compound, system, theory, remark, result
the reaction RuO(Me-amd)* → Ru(Me-amd)* + O* on Ru(10-11), "Me-amd: N,N'-dimethylacetamidinate", r2SCAN+rVV10//rev-vdW-DF2, the same calculation in rev-vdW-DF2 missed its lab check, "ETS − EIS, with the adsorbed reactant as initial state 0.35 eV"
the reaction CO* → C* + O* on Mo(110) precovered with 7.1 CO per nm², 1.12 nm² cell, r2SCAN+rVV10//rev-vdW-DF2, "the same calculation in rev-vdW-DF2 missed its lab check on clean surfaces' barriers; the barrier may be too high, as the path starts above the reactants' lowest state", "ETS − EIS, with the adsorbed reactant as initial state 1.23 eV; transition-state energy relative to that on the clean surface, both referenced to the gas phase 0.67 eV"